Computed values

We ran HSE06 on ZnBeSe2 (I-42d) and found that its lattice thermal conductivity in its best direction at 300 K by the Boltzmann equation in HSE06 is 18.18 W/(m K).
When Li3Ir (Pnma) is calculated with r2SCAN, the shear modulus is 21 GPa and the Young's modulus is 55 GPa.
We ran Boltzmann equation in the hybrid HSE06 on CuInSeS (Cc) (temperature: 300) and found that its mean lattice thermal conductivity at 300 K by the Boltzmann equation in HSE06 is 6.02 W/(m K), its lattice thermal conductivity in HSE06 at 300 K in the worst direction is 5.59 W/(m K), its ratio of the lattice thermal conductivity in HSE06 at 300 K in the best direction to that in the worst is 1.21, its mean width of the phonons, as a share of their frequency, in HSE06 at 300 K is 3.0 % and its share of the lattice thermal conductivity that is tunnelling between modes at 300 K by the Boltzmann equation in HSE06 is 1.78 %.
When NaCaPt4 (F-43m) is calculated with r2SCAN, the formation energy is -0.80 eV per atom.